Calculated properties

RPBE predicts that a single In adatom at a densely packed step edge of Pt(100) (remark: the same calculation in r2SCAN+rVV10 missed its lab check on metal adatoms) has an adsorption energy of the adatom attached to the step from the lower terrace, free-atom reference (negative = bound) of -3.785 eV.